First-principles data

| Compound | Space group | Theory | Remark | Enthalpy of mixing ΔH_mix from the R-3m end members Zn3Ga5 and Zn3Al5 [meV atom⁻¹] |
|---|---|---|---|---|
| Zn3AlGa4 | R-3m | DFT-PBEsol | doubtful: the cell and its end members may not have kept one structure | 5.338 |